- SnGe5C2 (No. 25): GFN1-xTB (tight binding) polycrystalline shear wave velocity 2.689 km/s, Debye temperature (elastic) 337.7 K
- RaSrCaFeS6 (No. 216), ↑↓↑↓ spin stacking of (001) planes: HSE03 maximum local spin moment 2.986 Bohr magnetons
- ZrSi3C4 (No. 38): DFT (LDA) (remark: doubtful: it includes the strain energy of another functional's geometry) ΔH_f 0.0 eV atom⁻¹
- Nb6MnMg (No. 200), -2.4% uniaxial deformation along [111]: r2SCAN+SOC (remark: doubtful: the average over energy may be far from the value at the Fermi level itself, and can even change the other way) electronic density of states near the Fermi level (within about 0.2 eV) 0.703 states/eV per atom
- UNiP2 (P4/nmm): PET-OMat-S (machine-learned potential) modulus of rigidity (Hill average) 74.93 GPa, Hill-averaged Young's modulus 189.7 GPa, stiffness matrix element C11 232.9 GPa, stiffness matrix element C12 80.93 GPa, stiffness matrix element C13 96.40 GPa, stiffness matrix element C33 202.7 GPa
- Ta4Mo3 (No. 139): revTPSS computed energy band gap 0.0 eV
- Sr2LiAuO4 (P4/mmm): DFT-HSE06 ρ 6.595 g/cc, average nearest-neighbor distance 2.168 Å, unit-cell edge length a 5.709 Å, c-axis length 3.424 Å
- L12 Fe3Ga, UUD spin structure: DFT-PBEsol average nearest-neighbor distance 2.544 Å
- Zr2Ti2Au (Cmmm): DFT-r2SCAN Debye temperature (elastic) 289.8 K
- Na2ScInCl6 (No. 146), ordered, space group R3, 38% unlike pairs: SevenNet-0 (machine-learned potential) total energy minus that of the R3 configuration in which 100% of pairs are unlike 3.519 meV per atom
- MnNi6Zn (No. 187), -1.2% uniaxial deformation along [1-100]: PBEsol+DMFT largest paramagnetic-state d-shell local moment at long times 3.443 Bohr magnetons, maximum equal-time d-shell moment 3.623 Bohr magnetons
- HfZr2Rh3 (No. 71), biaxially strained by -1.5% in the (001) plane: DFT-r2SCAN unit-cell edge length a 3.203 Å, lattice parameter b 4.307 Å, c-axis length 15.28 Å, ρ 10.55 g/cc, average nearest-neighbor distance 2.707 Å, out-of-plane strain normal to (001) 1.479 %